Simulation summary

1. HfZrIr2Co2Tl2 (space group P-4m2): r²SCAN frequency of the lowest Γ-point optical mode (negative values denote imaginary frequencies) 54.43 cm-1